Crystal & System & Method & Remark & Result \\
\hline
CH$_3$C(C)C(C)(CH$_3$)O* → CH$_3$C(C)C(CH$_3$)O* + C* on Ru(0001) & - & RPBE//rev-vdW-DF2 & not checked against measurements & reaction energy with each species adsorbed separately -0.74 eV \\
Si$_{36}$N$_{22}$C$_{28}$H$_{54}$ model of a-SiCN:H at 39 at% H & reaction Si-N + HF → Si-F + H-N of one molecule with one Si-N bond, average of 3 typical bonds & PBE0-D3(BJ) on r²SCAN+rVV10 geometries & the same calculation in r2SCAN+rVV10 missed its lab check on reaction energies; the glass is a bond-switching model; at some sites the attacked bond doesn't fully break & reaction energy ΔE referenced to the isolated molecule and the bare glass, negative if favorable -0.11 eV \\
bare Cu(111) & reaction [C2H5S]* + HfCp(NMe2)3 → NMe2* + [C2H5S]Hf(C5H5)(NMe2)2 (HfCp(NMe2)3 = (cyclopentadienyl)tris(dimethylamido)hafnium) at a full inhibitor layer of ethanethiol (bound by EtSH → C2H5S* + ½ H2; 6.1 per nm²), 1.48 nm² cell & optB88-vdW//r²SCAN+rVV10 & not checked against measurements; a surface atom is drawn up, over an unknown barrier; the separated products may be too high & ΔE$_r$ for non-interacting reactants going to non-interacting products 1.73 eV \\
the reaction Mo((CH3)3CN)2(N(CH3)2)(NH2)* + H* → Mo((CH3)3CN)2(NH2)* + HN(CH3)2* on Mo/N-terminated β-Mo2N(001) & - & r²SCAN+rVV10//rev-vdW-DF2 & this method puts whole depositions too far uphill; the program warned about an electronic state & reaction energy with each species adsorbed separately 0.79 eV \\
amorphous SiBCN containing 8 atomic percent hydrogen (modeled as Si$_{28}$B$_{24}$N$_{54}$C$_8$H$_{10}$) & reaction B-N + H2 → B-H + H-N of one molecule with one B-N bond, average of 3 typical bonds & r²SCAN+rVV10 & this method missed its lab check on reaction energies; the glass is a bond-switching model; this glass's gap and easiest reactions may be those of defects; at some sites the attacked bond doesn't fully break & reaction energy ΔE referenced to the isolated molecule and the bare glass, negative if favorable 0.20 eV \\
dissociation of adsorbed SiClI$_2$ into adsorbed SiI$_2$ and an adsorbed Cl atom on Si-terminated IrSi(011) (axes b < a < c) & - & r²SCAN+rVV10//rev-vdW-DF2 & not checked against measurements & reaction energy with each species adsorbed separately -0.81 eV \\
amorphous Al$_3$O$_3$N network & reaction Al-O + H2O → Al-OH + H-O of one molecule with one Al-O bond, for a single 1.74 Å bond selected for its low transition-state energy, attacked Al coordinated by 3 O and 1 N, leaving O by 3 Al at 117° and 126° to that bond & PBE0-D3(BJ) on r²SCAN+rVV10 geometries & the same calculation in r2SCAN+rVV10 missed its lab check on reaction energies; a learned potential made the glass; other bonds change too; the search is unsure in glasses with a metal; the attacked bond doesn't fully break & reaction energy ΔE referenced to the isolated molecule and the bare glass, negative if favorable 0.06 eV \\
amorphous Si$_3$N$_4$ network & reaction Si-N + NH3 → Si-NH2 + H-N of one molecule with one Si-N bond, representative scissile bond of 1.74 Å, attacked Si center 4-fold coordinated by N, departing N 3-fold by Si, angled 109° and 130° from that bond & rev-vdW-DF2 on r²SCAN+rVV10 geometries & the same calculation in r2SCAN+rVV10 missed its lab check on reaction energies; a learned potential made the glass; other bonds change too; the attacked bond doesn't fully break & reaction energy ΔE referenced to the isolated molecule and the bare glass, negative if favorable 1.50 eV \\